* 3C-SiC [F-43m], Ag on Si's site, neutral, 3 unpaired electrons, 1e20 defects/cm³: r²SCAN + T-matrix and Boltzmann transport (remark: this method missed its lab check; leaves out scattering by the defect's spin or reorientation; may not be converged in the phonon mesh) lattice thermal conductivity at 200 K 265 W/(m K), lattice thermal conductivity at 400 K 167 W/(m K), lattice thermal conductivity at 600 K 123 W/(m K)
* cubic diamond (C), Mg_C, charge -2, no free-carrier scattering, 1e20 defects/cm³: PBEsol (partly with r²SCAN force constants) + T-matrix and Boltzmann transport (remark: the same calculation in r2SCAN missed its lab check on dopants that give free carriers; from a small supercell, whose images affect the defect strongly) lattice thermal conductivity at 200 K 1310 W/(m K), lattice thermal conductivity at 400 K 520 W/(m K), lattice thermal conductivity at 600 K 421 W/(m K)
* wurtzite ZnO [P63mc], Hf on Zn's site, charge +2, no free-carrier scattering, 1e20 defects/cm³, averaged over directions: r²SCAN + T-matrix and Boltzmann transport (remark: this method missed its lab check on dopants that give free carriers; the defect's scattering is probably a little low; the change in the bonds probably reaches beyond the atoms calculated) lattice thermal conductivity at 200 K 33.6 W/(m K), lattice thermal conductivity at 400 K 19.7 W/(m K), lattice thermal conductivity at 600 K 13.7 W/(m K)
* α-Ga2O3, N_O, charge -1, no free-carrier scattering, 1e20 defects/cm³, averaged over directions: r²SCAN + T-matrix and Boltzmann transport (remark: this method missed its lab check on dopants that give free carriers; the defect's scattering is probably a little low) lattice thermal conductivity at 200 K 27.1 W/(m K), lattice thermal conductivity at 400 K 11.5 W/(m K), lattice thermal conductivity at 600 K 7.45 W/(m K)
* zinc-blende Ge0.5Si0.5 [#216], Ta_Si, ordered model, charge +1, Ta relaxed off the site, like an interstitial beside a vacancy, no free-carrier scattering, 1e20 defects/cm³: PBEsol (partly with r²SCAN force constants) + T-matrix and Boltzmann transport (remark: the same calculation in r2SCAN missed its lab check on dopants that give free carriers; from a small supercell, whose images affect the defect strongly; the real, disordered material conducts heat much less well; the force constants are rough) lattice thermal conductivity at 200 K 33.8 W/(m K), lattice thermal conductivity at 400 K 20.0 W/(m K), lattice thermal conductivity at 600 K 15.4 W/(m K)
* ZnInGaO4 [R3m], interstitial Li, ordered model, charge +1, no free-carrier scattering, 1e20 defects/cm³, averaged over directions: HSE06 (partly with r²SCAN force constants) + T-matrix and Boltzmann transport (remark: the same calculation in r2SCAN missed its lab check on dopants that give free carriers; the defect's scattering is probably a little low; the real, disordered material conducts heat much less well) lattice thermal conductivity at 200 K 37.0 W/(m K), lattice thermal conductivity at 400 K 16.1 W/(m K), lattice thermal conductivity at 600 K 10.3 W/(m K)
* diamond cubic Si [#227], Zn_Si, charge -2, no free-carrier scattering, 1e20 defects/cm³: HSE06 (partly with r²SCAN force constants) + T-matrix and Boltzmann transport (remark: the same calculation in r2SCAN missed its lab check on dopants that give free carriers) lattice thermal conductivity at 200 K 140 W/(m K), lattice thermal conductivity at 400 K 71.2 W/(m K), lattice thermal conductivity at 600 K 49.1 W/(m K)
* zinc-blende InP, Se_P, charge +1, no free-carrier scattering, 1e20 defects/cm³: PBEsol (partly with r²SCAN force constants) + T-matrix and Boltzmann transport (remark: the same calculation in r2SCAN missed its lab check on dopants that give free carriers; the defect's scattering is probably a little low) lattice thermal conductivity at 200 K 42.7 W/(m K), lattice thermal conductivity at 400 K 21.8 W/(m K), lattice thermal conductivity at 600 K 13.9 W/(m K)
* hexagonal GaN, Cu_i, charge +1, no free-carrier scattering, 1e20 defects/cm³, averaged over directions: HSE06 (partly with r²SCAN force constants) + T-matrix and Boltzmann transport (remark: the same calculation in r2SCAN missed its lab check on dopants that give free carriers; the defect's scattering is probably a little low) lattice thermal conductivity at 200 K 167 W/(m K), lattice thermal conductivity at 400 K 87.0 W/(m K), lattice thermal conductivity at 600 K 62.1 W/(m K)
* cubic BAs [F-43m], Ti on B's site, neutral, 1 unpaired electron, Ti relaxed off the site, like an interstitial beside a vacancy, 1e20 defects/cm³: PBEsol (partly with r²SCAN force constants) + T-matrix and Boltzmann transport (remark: the same calculation in r2SCAN missed its lab check; leaves out scattering by the defect's spin or reorientation; rough, as its electronic state depends on the k-points; sensitive to a small gap between the defect's levels) lattice thermal conductivity at 200 K 104 W/(m K), lattice thermal conductivity at 400 K 64.0 W/(m K), lattice thermal conductivity at 600 K 50.8 W/(m K)
* B3 AlP, As_Al, neutral, 1e20 defects/cm³: r²SCAN + T-matrix and Boltzmann transport (remark: this method missed its lab check) lattice thermal conductivity at 200 K 49.2 W/(m K), lattice thermal conductivity at 400 K 30.6 W/(m K), lattice thermal conductivity at 600 K 22.6 W/(m K)
* 2H-AlN, Zn_Al, charge -1, no free-carrier scattering, 1e20 defects/cm³, averaged over directions: HSE06 (partly with r²SCAN force constants) + T-matrix and Boltzmann transport (remark: the same calculation in r2SCAN missed its lab check on dopants that give free carriers; the defect's scattering is probably a little low) lattice thermal conductivity at 200 K 254 W/(m K), lattice thermal conductivity at 400 K 126 W/(m K), lattice thermal conductivity at 600 K 87.2 W/(m K)
* alpha-Al2O3 [#167], C_O, charge +4, C relaxed off the site, like an interstitial beside a vacancy, no free-carrier scattering, 1e20 defects/cm³, averaged over directions: PBEsol (partly with r²SCAN force constants) + T-matrix and Boltzmann transport (remark: the same calculation in r2SCAN missed its lab check on dopants that give free carriers; the defect's scattering is probably a little low) lattice thermal conductivity at 200 K 37.2 W/(m K), lattice thermal conductivity at 400 K 18.2 W/(m K), lattice thermal conductivity at 600 K 12.9 W/(m K)
* zinc-blende AlAs, Sn_Al, charge +1, no free-carrier scattering, 1e20 defects/cm³: HSE06 (partly with r²SCAN force constants) + T-matrix and Boltzmann transport (remark: the same calculation in r2SCAN missed its lab check on dopants that give free carriers; the defect's scattering is probably a little low) lattice thermal conductivity at 200 K 54.0 W/(m K), lattice thermal conductivity at 400 K 31.8 W/(m K), lattice thermal conductivity at 600 K 22.8 W/(m K)
* periclase (MgO), P_i, charge +3, no free-carrier scattering, 1e20 defects/cm³: PBEsol (partly with r²SCAN force constants) + T-matrix and Boltzmann transport (remark: the same calculation in r2SCAN missed its lab check on dopants that give free carriers; the defect's scattering is probably a little low) lattice thermal conductivity at 200 K 40.1 W/(m K), lattice thermal conductivity at 400 K 24.3 W/(m K), lattice thermal conductivity at 600 K 17.4 W/(m K)
* β-Si3N4, Fe_Si, charge -1, 5 unpaired electrons, no free-carrier scattering, 1e20 defects/cm³, averaged over directions: HSE06 (partly with r²SCAN force constants) + T-matrix and Boltzmann transport (remark: the same calculation in r2SCAN missed its lab check on dopants that give free carriers; the defect's scattering is probably a little low; leaves out scattering by the defect's spin or reorientation; this method makes the pure crystal's conductivity far too high) lattice thermal conductivity at 200 K 139 W/(m K), lattice thermal conductivity at 400 K 73.7 W/(m K), lattice thermal conductivity at 600 K 52.1 W/(m K)